Computed values

Hg2As3P (P212121) (temperature: 600, bands: hse06, carriers: holes, doping: 19) was studied in strained cells' levels (r2SCAN, without spin-orbit coupling), where its valence-band deformation potential equals 2.0 eV.